trigonal CrNiSe₂ in P3̄m1, #164
functional: DFT (PBE)
remark: doubtful
density of states within about 0.2 eV of the Fermi level: 0.573 states/eV per atom
mean Fermi velocity: 3.376 10⁵ m/s
spin polarisation near the Fermi level: 53.07 %
largest spin moment on one atom: 2.729 μB

tetragonal Cu₂MnGaSe₄ in I4̄, #82, under biaxial strain of -0.8% in the (001) plane
functional: DFT (PBEsol)
density of states within about 0.2 eV of the Fermi level: 0.335 states/eV per atom
spin polarisation near the Fermi level: 99.28 %
largest spin moment on one atom: 4.040 μB